DFT results

crystal, symmetry, theory, volume-normalized absorption cross section of a small nanosphere in water (400–700 nm) [μm²/μm³], volume-normalized absorption cross section of a small nanosphere in water (700–1350 nm) [μm²/μm³]
GeTeSe, No. 11, r²SCAN+rVV10, 11, 3.3
LaMgAuGa2, Imm2, r2SCAN meta-GGA, 15, 5.2
La2Ni4Si3P, No. 99, r2SCAN meta-GGA, 18, 9.7
Ni6SnGe, No. 187, r2SCAN meta-GGA, 23, 4.2